Crystal & Space group & Method & Result \\
\hline
K5PdO2I & #123 & r2SCAN+rVV10 & K 3p orbital occupancy per atom 5.9; occupied K 3p band center relative to the valence band maximum -14.68 eV; Pd 4d orbital occupancy per atom 9.2; occupied Pd 4d band center relative to the valence band maximum -1.55 eV; O 2p orbital occupancy per atom 5.3; occupied O 2p band center relative to the valence band maximum -2.05 eV \\
FePt8Cu2 & #12 & DFT-r2SCAN & Fe 3d orbital occupancy per atom 6.4; EF-referenced center of mass of the occupied Fe 3d partial DOS -4.10 eV; Pt 5d orbital occupancy per atom 9.0; EF-referenced center of mass of the occupied Pt 5d partial DOS -3.48 eV; Cu 3d orbital occupancy per atom 9.7; EF-referenced center of mass of the occupied Cu 3d partial DOS -2.38 eV \\
Y3Ru2 & I4/mmm & r2SCAN+rVV10 & Y 4d orbital occupancy per atom 2.0; EF-referenced center of mass of the occupied Y 4d partial DOS -1.77 eV; Ru 4d orbital occupancy per atom 7.5; EF-referenced center of mass of the occupied Ru 4d partial DOS -1.70 eV \\
LaScAu & #129 & DFT-r2SCAN & Au 5d orbital occupancy per atom 9.5; EF-referenced center of mass of the occupied Au 5d partial DOS -5.14 eV \\
SrCr10O15 & Cmce & r2SCAN+U & Cr 3d orbital occupancy per atom 4.2; occupied Cr 3d band center relative to the valence band maximum -4.39 eV; O 2p orbital occupancy per atom 5.0; occupied O 2p band center relative to the valence band maximum -6.19 eV \\
Sr3Mg3Ga8 & #71 & DFT-r2SCAN & Ga 4s orbital occupancy per atom 1.2; EF-referenced center of mass of the occupied Ga 4s partial DOS -6.38 eV; Ga 4p orbital occupancy per atom 2.6; EF-referenced center of mass of the occupied Ga 4p partial DOS -2.75 eV \\
BaPdSb & #187 & r2SCAN+rVV10 & Sb 5p orbital occupancy per atom 4.2; EF-referenced center of mass of the occupied Sb 5p partial DOS -2.05 eV \\
Ba2IrSbN & #123 & r2SCAN+rVV10 & Sb 5p orbital occupancy per atom 4.4; EF-referenced center of mass of the occupied Sb 5p partial DOS -1.54 eV; N 2p orbital occupancy per atom 4.1; EF-referenced center of mass of the occupied N 2p partial DOS -4.68 eV \\
Heusler ErAg2In & - & DFT-r2SCAN & Er 5d orbital occupancy per atom 2.3; EF-referenced center of mass of the occupied Er 5d partial DOS -2.45 eV; Ag 4d orbital occupancy per atom 9.7; EF-referenced center of mass of the occupied Ag 4d partial DOS -5.33 eV; In 5s orbital occupancy per atom 1.2; EF-referenced center of mass of the occupied In 5s partial DOS -6.11 eV \\
C15H17FN2O5 & #4 & r2SCAN+rVV10 & N 2p orbital occupancy per atom 2.5; occupied N 2p band center relative to the valence band maximum -5.69 eV; F 2p orbital occupancy per atom 5.2; occupied F 2p band center relative to the valence band maximum -5.86 eV \\
CsCuSbSe3 & P21/m & r2SCAN+rVV10 & Cs 5p orbital occupancy per atom 6.0; EF-referenced center of mass of the occupied Cs 5p partial DOS -8.78 eV; Cu 3d orbital occupancy per atom 9.7; EF-referenced center of mass of the occupied Cu 3d partial DOS -2.34 eV; Sb 5s orbital occupancy per atom 1.8; EF-referenced center of mass of the occupied Sb 5s partial DOS -8.58 eV \\
BaPtIn4 & #51 & DFT-r2SCAN & Ba 5p orbital occupancy per atom 5.9; EF-referenced center of mass of the occupied Ba 5p partial DOS -14.19 eV; Pt 5d orbital occupancy per atom 9.0; EF-referenced center of mass of the occupied Pt 5d partial DOS -3.74 eV; In 5s orbital occupancy per atom 1.2; EF-referenced center of mass of the occupied In 5s partial DOS -5.53 eV \\
C16H16N2O2 & P-1 & r2SCAN+rVV10 & N 2p orbital occupancy per atom 3.4; occupied N 2p band center relative to the valence band maximum -4.00 eV \\
BiNi2Te3 & #12 & r2SCAN+rVV10 & Te 5s orbital occupancy per atom 1.9; EF-referenced center of mass of the occupied Te 5s partial DOS -11.80 eV; Te 5p orbital occupancy per atom 4.2; EF-referenced center of mass of the occupied Te 5p partial DOS -3.58 eV \\
C4H6CuN6S2 & #14 & r2SCAN+rVV10 & H 1s orbital occupancy per atom 0.6; occupied H 1s band center relative to the valence band maximum -8.05 eV; S 3p orbital occupancy per atom 4.4; occupied S 3p band center relative to the valence band maximum -2.78 eV \\
Mn2Ru(CN)6 & #162 & DFT-r2SCAN & Mn 3d orbital occupancy per atom 5.2; occupied Mn 3d band center relative to the valence band maximum -1.99 eV; Ru 4d orbital occupancy per atom 7.0; occupied Ru 4d band center relative to the valence band maximum -2.89 eV; C 2p orbital occupancy per atom 2.4; occupied C 2p band center relative to the valence band maximum -4.32 eV \\
Sr2MgAg4Sn3 & #115 & DFT-r2SCAN & Ag 4d orbital occupancy per atom 9.8; EF-referenced center of mass of the occupied Ag 4d partial DOS -5.16 eV; Sn 5s orbital occupancy per atom 1.7; EF-referenced center of mass of the occupied Sn 5s partial DOS -7.41 eV; Sn 5p orbital occupancy per atom 3.6; EF-referenced center of mass of the occupied Sn 5p partial DOS -2.24 eV \\
Fr2ZnBr4 & #11 & r2SCAN+rVV10 & Zn 3d orbital occupancy per atom 10; occupied Zn 3d band center relative to the valence band maximum -5.28 eV; Br 4p orbital occupancy per atom 5.7; occupied Br 4p band center relative to the valence band maximum -1.07 eV \\
Ra2LuTaO6 & #225 & DFT-r2SCAN & O 2p orbital occupancy per atom 5.1; occupied O 2p band center relative to the valence band maximum -1.73 eV \\
YZr2Cu6 & #191 & DFT-r2SCAN & Y 4d orbital occupancy per atom 2.5; EF-referenced center of mass of the occupied Y 4d partial DOS -2.38 eV; Zr 4d orbital occupancy per atom 3.3; EF-referenced center of mass of the occupied Zr 4d partial DOS -2.15 eV; Cu 3d orbital occupancy per atom 9.7; EF-referenced center of mass of the occupied Cu 3d partial DOS -3.27 eV \\
BaTb2Mn2O7 & #12 & r2SCAN+U & O 2p orbital occupancy per atom 5.0; EF-referenced center of mass of the occupied O 2p partial DOS -3.93 eV \\
Au2SbSe & #166 & DFT-r2SCAN & Se 4p orbital occupancy per atom 4.7; EF-referenced center of mass of the occupied Se 4p partial DOS -3.32 eV \\
BaCu & #62 & DFT-r2SCAN & Ba 5p orbital occupancy per atom 6.0; EF-referenced center of mass of the occupied Ba 5p partial DOS -14.34 eV; Cu 3d orbital occupancy per atom 9.9; EF-referenced center of mass of the occupied Cu 3d partial DOS -2.87 eV \\
La2Y3Mg2 & Cmmm & DFT-r2SCAN & La 5d orbital occupancy per atom 2.6; EF-referenced center of mass of the occupied La 5d partial DOS -1.04 eV; La 4f orbital occupancy per atom 0.1; EF-referenced center of mass of the occupied La 4f partial DOS -0.69 eV; Y 4d orbital occupancy per atom 2.2; EF-referenced center of mass of the occupied Y 4d partial DOS -0.94 eV \\